[a mean-field microkinetic model on optB88-vdW//rev-vdW-DF2 (worse than guessing on published processes)] thermal ALD of Ir on Ir(111) from Ir(acac)(CO)2, then AlH3(N(CH3)3), doses: 10 Pa for 2 s then 100 Pa for 10 s, with 5 s purges, acac: acetylacetonate (remark: this model missed its lab check; the model has no sink for the precursor's carbon, so any that stays limits growth; no growth of Ir, with solid C favoured; that may be false, as this functional puts deposition too far uphill): net Ir loading per cycle at T = 100 °C = 0.00 atoms/nm²